rev-vdW-DF2 gives the band of the O-H stretch of weakly hydrogen-bonded OH bonded to Si (one mode per cell) at the reacting site before the step O-Ru(C5H5)(CO)2* + H2O → O-Ru(OH)(CO)2* + CpH (earlier: RuCpEt(CO)2 binds at O-H and loses Et as C2H6) on (101)-oriented alpha-cristobalite SiO₂ with 4.9 Q3 Si-OH surface sites per nm² (slab model with a cell area of 1.6 nm²) a mean length of the stretching bonds of 0.971 Å.